DFT results

chromium iron boride CrFe3B3 (Pnma) by r²SCAN -> net magnetic moment μ 1.1 μ_B/atom